cubic ZrN(100)/TiSi2(010) (Cmcm) interface | r2SCAN+rVV10 | shortest interatomic distance across the interface: 2.83 angstrom
cubic Ta(111)/cubic ZnSe(111)A interface, lattice match 2 | r2SCAN+rVV10 | shortest interatomic distance across the interface: 2.53 angstrom | interface dipole (ID): -0.409 eV